Computed values

1. MoPt2S4Te2 [C2/m, No. 12]: r2SCAN meta-GGA formation energy -0.4 eV/atom
2. ScSb3S3Te3 [Pm, No. 6]: HSE06+D3(BJ) (remark: doubtful: it includes the strain energy of another functional's geometry) formation energy -0.6 eV/atom
3. Ge3Si6C [R3m]: LAK (remark: doubtful: it includes the strain energy of another functional's geometry) formation energy 0.3 eV/atom
4. IrSb [F-43m]: PET-MAD-S 1.6 (machine-learned potential) formation energy 0.2 eV/atom
5. GaAl4As4Sb [Imm2, No. 44]: HSE06 hybrid DFT formation energy -0.5 eV/atom
6. PtWTe4 [R-3m, No. 166]: HSE06 hybrid DFT (remark: doubtful: it includes the strain energy of another functional's geometry) formation energy -0.1 eV/atom
7. KAl2TaO6 [R-3, No. 148]: r2SCAN meta-GGA formation energy -2.9 eV/atom
8. LiCu4In [F-43m, No. 216]: RPA@r2SCAN formation energy -0.1 eV/atom